Calculated properties

K2SeS2O6 (No. 14); r²SCAN; energy above hull 57 meV/atom; cohesive energy 4.05 eV/atom; density 2.58 g/cm³ [observed: density 2.57 g/cm³ (X-ray diffraction)]